Q: What does r2SCAN+rVV10+SOC give for As on the S site in Tl4HgS2 (P-1) (site fraction 1/10) (remark: doubtful: it includes the strain energy of another functional's geometry)?
A: The substitution energy is 1.77 eV.

Q: What does SOGGA give for B on the N site (site 1 of 3) in WNb3CN3 (P3m1) (site fraction 1/12) (remark: doubtful: it includes the strain energy of another functional's geometry)?
A: The substitution energy is 3.36 eV.

Q: What does r2SCAN meta-GGA give for B on the Al site (site 1 of 2) in Al3Ga2In2Sb7 (Imm2) (site fraction 1/6)?
A: The substitution energy is 2.08 eV.

Q: What does SOGGA give for Zn on the Ir site in D019 Ir3Mo (site fraction 1/18) (remark: doubtful: it includes the strain energy of another functional's geometry)?
A: The substitution energy is 0.85 eV.

Task: estimate the r2SCAN meta-GGA result for Ge on the Al site in AlTlAg2S4 (I-4) (site fraction 1/4).
Answer: substitution energy 2.82 eV

Task: estimate the DFT (PBEsol) result for Al substituting for Ge (site 1 of 3) in SrGe2O5 (P-1) (1 in 8).
Answer: substitution energy -1.56 eV

Q: What does DFT-LDA give for Te substituting for Sb in In4P3Sb (Amm2) (1 in 4) (remark: doubtful: it includes the strain energy of another functional's geometry)?
A: The substitution energy is 0.17 eV.

Q: What does r2SCAN+rVV10 give for Co on the Cu site in Cu4ScLa (Cmmm) (site fraction 1/16) (remark: doubtful: it includes the strain energy of another functional's geometry)?
A: The substitution energy is 0.66 eV.

Q: What does HSE06 hybrid DFT give for Pt on the Ge site in chalcopyrite CdGeAs2 (I-42d) (site fraction 1/8)?
A: The substitution energy is 1.16 eV.

Q: What does HSE06 hybrid DFT give for Gd on the In site in InTi2N MAX phase (site fraction 1/8) (remark: doubtful)?
A: The substitution energy is 1.10 eV.

Q: What does BEEF-vdW give for C on the N site (site 1 of 4) in Sc5Y3N8 (C2/m) (site fraction 1/16) (remark: doubtful: it includes the strain energy of another functional's geometry)?
A: The substitution energy is 3.66 eV.

Task: estimate the PET-MAD-S 1.6 (machine-learned potential) result for Ag substituting for Zn in ScPt6Zn (P4/mmm) (1 in 4).
Answer: substitution energy 1.57 eV

Q: What does DFT (PBEsol) give for Sn substituting for Mg in Mg2WPd9 (P4/mmm) (1 in 8)?
A: The substitution energy is -0.39 eV.

Q: What does rVV10 give for Bi on the Se site (site 2 of 3) in ordered HfSe1.5Te0.5 (Pm) (site fraction 1/12)?
A: The substitution energy is 2.53 eV.

Task: estimate the HSE06 hybrid DFT result for As on the S site in HgAg2SiSSe3 (Cm) (site fraction 1/4).
Answer: substitution energy 1.64 eV

Task: estimate the PET-MAD-S 1.6 (machine-learned potential) result for Sc substituting for Ca in Ca2Ni3GaSi4 (P-4m2) (1 in 8).
Answer: substitution energy -0.61 eV

Task: estimate the DFT (PBEsol) result for Sc substituting for In in InAl3N4 (Cmmm) (1 in 4).
Answer: substitution energy -5.01 eV

Q: What does DFT (PBEsol) give for Fe on the Ir site in CoIrSr2Si2 (P-4m2) (site fraction 1/4)?
A: The substitution energy is 1.04 eV.

Q: What does optPBE-vdW give for Cd on the Al site (next to 6 Al, 2 Fe and 4 La) in Al4FeLa (Pmma) (site fraction 1/16) (remark: doubtful: it includes the strain energy of another functional's geometry)?
A: The substitution energy is 0.78 eV.

Task: estimate the HSE06 hybrid DFT result for Na on the Ca site in Al2LaCaSi2 (P-3m1) (site fraction 1/4).
Answer: substitution energy 1.53 eV

Q: What does DFT (PBEsol) give for Ge on the As site (6-fold site) in BaAs2O6 (C2/c) (site fraction 1/8) (remark: doubtful)?
A: The substitution energy is 0.62 eV.

Task: estimate the HSE06 hybrid DFT result for Na substituting for Zn in spinel ZnGa2O4 (Fd-3m) (1 in 8) (remark: doubtful: it includes the strain energy of another functional's geometry).
Answer: substitution energy 3.27 eV

Task: estimate the HSE06 hybrid DFT result for W on the Nb site (site 3 of 5) in ordered NbAs0.5P0.5 (C2) (site fraction 1/16) (remark: doubtful: it includes the strain energy of another functional's geometry).
Answer: substitution energy 1.63 eV

Task: estimate the DFT (PBEsol) result for Mg on the In site in Ga2In4PdLa (P4/mmm) (site fraction 1/16).
Answer: substitution energy -0.36 eV

Task: estimate the r2SCAN meta-GGA result for Bi on the Zr site (site 1 of 2) in NbTi3Zr2N6 (P3m1) (site fraction 1/8).
Answer: substitution energy 7.93 eV

Q: What does BLYP give for Cd on the Si site in Si2N2O (Cmc2_1) (site fraction 1/16) (remark: doubtful: it includes the strain energy of another functional's geometry)?
A: The substitution energy is 8.22 eV.

Task: estimate the r2SCAN+SOC result for Sb on a lattice site in Cu (Fm-3m) (site fraction 1/27) (remark: doubtful: it includes the strain energy of another functional's geometry).
Answer: substitution energy 0.83 eV

Q: What does HSE06+D3(BJ) give for P on the Te site (site 3 of 4) in BiTe2 (C2/m) (site fraction 1/24) (remark: doubtful: the cell isn't fully relaxed)?
A: The substitution energy is 1.11 eV.

Task: estimate the r2SCAN meta-GGA result for Na substituting for Al (site 2 of 3) in FeAl6 (Cmcm) (1 in 24).
Answer: substitution energy 1.48 eV

Task: estimate the optB88-vdW result for Hf on the La site in In8IrLa2 (Cmmm) (site fraction 1/6) (remark: doubtful: it includes the strain energy of another functional's geometry).
Answer: substitution energy 2.13 eV

Task: estimate the optB88-vdW result for Au substituting for Pd (site 2 of 3) in Ba2Pd4ZnAs3 (P-4m2) (1 in 16) (remark: doubtful: it includes the strain energy of another functional's geometry).
Answer: substitution energy 0.27 eV

Task: estimate the HSE06 hybrid DFT result for Pb on the Sn site in TiSnO3 (P-1) (site fraction 1/6).
Answer: substitution energy -0.07 eV